First-principles data

Sb8Se5STe6 (P1) was studied in r2SCAN+D3(BJ) (remark: doubtful: it includes the strain energy of another functional's geometry), where its mixing enthalpy with respect to P1 Sb4S3Te3 and P1 Sb4Se3Te3 equals 0.491 meV per atom.